DFT results

Crystal, System, Functional, Remark, Absolute vacuum-level difference between the two surfaces [eV]
freestanding (-111)-oriented monoclinic HfO2 (P21/c) thin film with a thickness of 5 cation layers, with 1 HF taken up on each face per 44 Å² cell, LDA on r²SCAN+rVV10 geometries, not checked against measurements; sensitive to the arrangement of H, 0.69
a free-standing (-111) film of 5 cation layers cut from monoclinic (P21/c) Hf0.5Zr0.5O2, "Hf and Zr in alternate planes, with 4 H2O taken up on each face per 44 Å² cell", r²SCAN on r²SCAN+rVV10 geometries, not checked against measurements; some molecules are loosely bound and turn easily; sensitive to the arrangement of H, 0.03